We ran r2SCAN on a free-standing 1.17 nm thick (001) film of moly disilicide (MoSi2) (space group I4/mmm) (9 atomic layers, both faces Si-terminated and cut 1.29 Å above the next Mo layer, with 9.7 H atoms/nm² adsorbed in an ordered layer on the top face) and found that its vertical distance of hydrogen above the slab's uppermost atom is 1.49 angstrom and its minimum distance between adsorbed H and its nearest Si neighbor is 1.49 angstrom.